Q: What does SevenNet-l3i5 (machine-learned potential) give for HfZr2N3 in C2/m (C2/m ordering)?
A: The formation energy from the elements is -1.75 eV/atom.

Task: estimate the DFT (r2SCAN) result for orthorhombic ZnSiN2 in Pna21 (+1% biaxial strain in the (001) plane).
Answer: hole effective mass (harmonic mean over directions) 1.112 m_0, energy relative to the unstrained structure 2.933 meV atom⁻¹ and avg. in-plane stress (+ = tension) 4.679 GPa

Task: estimate the MACE-MPA-0 (machine-learned potential) result for a sheet of MgI2 (+1.6% uniaxial strain in its plane, at right angles to a shortest lattice vector, other dimensions held).
Answer: softest optical mode frequency at q = 0 (negative if unstable) 56.93 cm⁻¹

Task: estimate the MACE-MPA-0 (machine-learned potential) result for SnSi6C4Ge3 in R3m.
Answer: formation energy from the elements 0.11 eV/atom

Q: What does SCAN give for HfSnO4 in Cmmm (-1.5% uniaxial deformation along [010]) (remark: without LO-TO splitting)?
A: The maximum zone-center phonon frequency (no LO-TO splitting) is 811 cm⁻¹.

Task: estimate the DFT-PBEsol result for SnPtS3Se in Ima2.
Answer: formation energy from the elements -0.43 eV/atom

Task: estimate the WC result for Sc2RuFeO6 in R3.
Answer: formation energy from the elements -2.48 eV/atom

Task: estimate the SCAN result for face-centered cubic Tl.
Answer: calculated band gap 0.00 eV
As measured, Tl (P63/mmc) has a band gap of 0 eV (a metal, no gap).

Q: What does r²SCAN+D3(BJ) give for W2Se3S in R3m?
A: The formation energy from the elements is -0.70 eV/atom.

Task: estimate the DFT-PBEsol result for a two-dimensional crystal of ZrSnSe4.
Answer: length of lattice vector a 3.719 Å, b-axis lattice constant 6.677 Å, avg. NN distance r_NN 2.682 Å, thickness t measured between outermost atomic centres 3.193 Å, d_min(Sn–first shell) 2.692 Å and distance from tin to the furthest atom in its first coordination sphere 2.777 Å

Q: What does AM05+SOC give for PbGe7 in P3m1 (+2% [0001] uniaxial strain, lateral dimensions fixed)?
A: The electronic density of states near the Fermi level (within about 0.2 eV) is 0.158 states/eV per atom.

Task: estimate the DFT-PBEsol result for CrNiTe2 in R3m.
Answer: electronic density of states near the Fermi level (within about 0.2 eV) 0.810 states/eV per atom, mean magnitude of the group velocity on the Fermi surface 3.472 10⁵ m/s, spin polarization around the Fermi energy 51.28 % and maximum local spin moment 3.237 μB

Task: estimate the B3LYP+D3(BJ)-ATM result for La4Y2O9 in R3.
Answer: calculated minimum vertical band gap 6.023 eV

Task: estimate the DFT-PBE result for W3MoS8 in Imm2 (-1% (010) biaxial strain) (remark: doubtful).
Answer: electron band mass 0.52 m_0

Q: What does DFT-PBE give for double perovskite Cs2AgInBr6 in Fm-3m (remark: doubtful: the k-mesh, or the interpolation on it, may be too coarse)?
A: The isotropic shear modulus μ (Hill approximation) is 3.94 GPa, the Young's modulus E in the Hill approximation is 11.14 GPa, the elastic constant C11 is 23.32 GPa and the elastic constant C12 is 21.04 GPa.

Q: What does DFT (r2SCAN) give for Hf3Nb3C4 in P3m1?
A: The formation energy from the elements is -0.69 eV/atom.

Q: What does hybrid DFT (HSE06) give for GeSiO4 in Cmmm?
A: The calculated minimum vertical band gap is 4.598 eV.

Q: What does DFT (r2SCAN) give for CdCrSSe in R3m?
A: The magnetic moment per atom is 0.00 Bohr magnetons per atom.

Task: estimate the PET-MAD-S 1.6 (machine-learned potential) result for Ga4AsPSb2 in Pm.
Answer: bulk modulus K 58 GPa

Q: What does DFT-PBE give for YGaAlN3 in P21 (+2.4% [010] uniaxial strain, lateral dimensions fixed)?
A: The avg. NN distance r_NN is 1.985 Å, the d_min(N–first shell) is 1.905 Å and the distance from nitrogen to the furthest atom in its first coordination sphere is 2.032 Å.

Task: estimate the DFT (LDA) result for Sn2Cd3Se4Te in I4mm (lattice fixed to that of Sn2Ge3Se4Te).
Answer: avg. NN distance r_NN 2.810 Å and average Cd-site bond length (6 nearest neighbors) 2.873 Å

Task: estimate the r²SCANh result for MgCo2O4 in Pmmn (-3.6% (100) biaxial strain).
Answer: calculated band gap 2.80 eV

Q: What does SevenNet-l3i5 (machine-learned potential) give for InAl2GaP3Sb in P1?
A: The formation energy from the elements is -0.36 eV/atom.

Q: What does MACE-MPA-0 (machine-learned potential) give for AuAg9InBi in Pm (remark: without LO-TO splitting)?
A: The maximum zone-center phonon frequency (no LO-TO splitting) is 128 cm⁻¹.